Task: estimate the r2SCAN+rVV10 result for a surface Al atom (bonded to 8 Ni and 5 Al, and to N of the adsorbate; 2.0 Å below the adsorbate-free surface's top heavy atom) beside reacted NF3 (split into N (on Al and Ni) and 3 × F (on Al)) on clean NiAl(110) (coverage 1.08 per nm²) (remark: other products may be lower).
Answer: shortest bond length Al-Ni 2.47 Å, longest bond length Al-Ni 2.58 Å, shortest bond length Al-Al 2.92 Å, longest bond length Al-Al 3.00 Å and bond length Al-N (to the adsorbate) 2.05 Å